Computed values

Mg8Pt6Sb (R-3) by r2SCAN => DOS at the Fermi level (SOC included) 0.42 per eV per atom
NiFe3Cr2(PO4)6 (P1) by HSE06 => computed electronic band gap 1.53 eV
C8H10N2OS (P-1) by r²SCAN+rVV10 => mean net atomic charge of C from Bader analysis 0.27 e, mean net atomic charge of H from Bader analysis 0.19 e, mean net atomic charge of O from Bader analysis -1.17 e, mean net atomic charge of N from Bader analysis -1.33 e, mean net atomic charge of S from Bader analysis -0.19 e
AgTiO3 (P-1) by r2SCAN => mean net atomic charge of Ag from Bader analysis 0.98 e, mean net atomic charge of Ti from Bader analysis 2.32 e, mean net atomic charge of O from Bader analysis -1.10 e
Rb3OBr (Pnma) by r²SCAN+rVV10 => m_h* along b 3.7 m₀
RaLaBr4 (C2/c) by r²SCAN+rVV10 => imaginary part of the interband dielectric function at 0.5 eV 0.37, imaginary part of the interband dielectric function at 0.75 eV 0.35, imaginary part of the interband dielectric function at 1 eV 0.33, imaginary part of the interband dielectric function at 1.25 eV 0.43, imaginary part of the interband dielectric function at 1.5 eV 1.4, imaginary part of the interband dielectric function at 2 eV 1.9
Ag3Au12Zn (P4/mmm) by r2SCAN => atomic volume 17.2 Å³ per atom
Rh2CuInB (P4/mmm) by r2SCAN => unscreened plasma energy of the conduction electrons 4.63 eV, lowest principal unscreened plasma frequency 3.97 eV, energy of the lowest plasmon mode 14.56 eV, solar absorptance of an opaque sample 50 %, visible light transmittance of a 10 nm film 29 %, width of the hyperbolic frequency range 0.00 eV